| Crystal | Symmetry | System | Method | Result |
|---|---|---|---|---|
| AuNiTaTi | P4mm | - | GGA-PBEsol | volume 15.1 Å³ per atom |
| InSiTe3 | P-31m | +1.6% biaxial strain parallel to (0001) | rVV10 | lowest optical phonon at the zone centre (negative if imaginary) 25.03 cm⁻¹ |
| ordered In0.5Al0.5As0.75Sb0.25 | Pmm2 | - | PET-OMat-S (machine-learned potential) | shear modulus (Hill average) 28.25 GPa; Young's modulus (Hill average) 71.95 GPa; Poisson's ratio (Hill average) 0.273; Vickers hardness (empirical estimate) 4.266 GPa; longitudinal speed of sound in a polycrystal 4.402 km/s; transverse speed of sound in a polycrystal 2.458 km/s |
| 2H-WS2 | P63/mmc | - | DFT-LDA | lowest optical phonon at the zone centre (negative if imaginary) 28.57 cm⁻¹ |